Calculated properties

| crystal | system | theory | remark | isotropic ²⁷Al hyperfine coupling a [MHz] | axial ²⁷Al hyperfine coupling b (A∥ = a + 2b) [MHz] |
|---|---|---|---|---|---|
| alpha-alumina | Ga-on-Al substitution complexed with a Zr-on-Al substitution (Ga_{Al}–Zr_{Al}), charge 0, spin 1/2, about C1 symmetry, nucleus: Al with 6 O at 1.82 to 1.98 Å, 3.64 Å from the atom with the most spin | PBEsol on HSE06 geometries | this charge is never the stable one; the isotropic part lacks core polarization | 23.5 | 0.96 |